Calculated properties

rev-vdW-DF2 gives the band of the antisymmetric In-O stretch of OH bonded to In (one mode per cell) at the reacting site before the step In-O-H* + HfCl4 → In-O-HfCl3* + HCl (earlier: InMe3 binds at O-H and loses Me as CH4, then H2O replaces the grafted group's Me with OH, releasing CH4 (twice)) on α-cristobalite SiO2(101) slab bearing 4.9 single silanols (≡Si-OH) per square nanometer of surface (1.6 nm² cell) (remark: not checked against measurements) an IR intensity per cell with the field normal to the surface of 1.6 km/mol.
r²SCAN+rVV10 gives a single palladium adatom at a close-packed step of Pt(100) (remark: this method missed its lab check on metal adatoms; the program warned about an electronic state) an adsorption energy at the step foot, relative to the free atom (negative = bound) of -4.439 eV.
HSE06 ΔSCF on r²SCAN+rVV10 geometries predicts that a C atom (bonded to H and 2 C, and to Zn of the surface) of intact adsorbed acetylacetone (enol) on hydroxylated wurtzite ZnO(0001), with 5.6 bridging OH per nm² (coverage 0.92 per nm²) (remark: the slab has an unscreened polarization field; the slab's own field lowers the top's lines by roughly 0.2 eV against the substrate's; at best metastable, as a reacted form is lower; a bond of the surface opens) has a BE(C 1s) relative to E_vac of the surface prior to adsorption (single-line experimental calibration) of 287.26 eV.
HSE06 hybrid DFT predicts that O_i in a-In-Zn-O (In:Zn = 5:1) (at a site where it rests at charge 0 as a peroxide ion, with O bonded to Zn at 1.95 Å, In at 2.36 Å, and O bonded to Zn at 2.12 Å, In at 2.15 Å, Fermi level at the conduction band minimum, against ½O2) (remark: a learned potential made the glass; not checked against measurements, and a related check on crystals missed; one site in one model; includes a lasting rearrangement of the glass) has a defect formation energy, q = -2 of -0.40 eV.